DFT results

compound; space group; system; functional; result
Rb2CuNi3F12; R-3m, #166; -; PBE+U; formation energy per atom -2.3 eV per atom
Hf2ZrSnO8; P1, #1; under uniaxial strain of +0.8% in the [001] direction; HSE06@PBE; calculated direct gap Eg,dir 5.329 eV